Task: estimate the DD-PBE0 on HSE06 geometries result for a Ti–Si defect pair (TiAl–SiAl) in w-aluminum nitride (charge 0, spin 1, about C1 symmetry, nucleus: Al with 4 N at 1.83 to 1.91 Å, 3.14 Å from the atom with the most spin) (remark: the isotropic part lacks core polarization).
Answer: isotropic hyperfine parameter a for ²⁷Al 7.20 MHz and ²⁷Al anisotropic hyperfine constant b (A∥ = a + 2b) 0.65 MHz